DFT-PBEsol predicts that the neutral point defect V_{N} (site 5 of 6) in trigonal InScAl4N6 [P3m1] (periodic cell with 36 atoms) has an avg. 1NN radial relaxation around the defect (+ outward, − inward) of -0.067 Å and a max. displacement of host atoms of 0.079 Å.
r2SCAN+rVV10 gives the neutral point defect Ge_{Sn} in rhombohedral SnGeSTe [R3m] (periodic cell with 28 atoms) an avg. 1NN radial relaxation around the defect (+ outward, − inward) of -0.163 Å and a max. displacement of host atoms of 0.170 Å.